{"compound": "Hf3TiS8", "space_group": "P2/m, monoclinic", "system": "Ti_i[0], 24-atom cell, from the pure elements", "method": "MACE-MPA-0+D3(BJ) (machine-learned potential)", "defect formation energy [eV]": -2.4}
{"compound": "NbTiSiGe", "space_group": "Pmmm", "system": "Ta substituting for Nb (site 1 of 2), 12.5% Ta", "method": "optB88-vdW", "density of states within about 0.4 eV of the Fermi level [states/eV per atom]": 0.521}
{"compound": "Sb2Se2Te", "space_group": "R3m", "system": "sheet, 2 layers", "method": "PBE+D3(BJ)", "remark": "doubtful", "electron affinity [eV]": 4.2}
{"compound": "(11-20)-oriented MgCdTe2 surface", "space_group": "P3m1, trigonal", "system": "4.6 Å film", "method": "DFT (LDA)", "ionization potential [eV]": 6.0}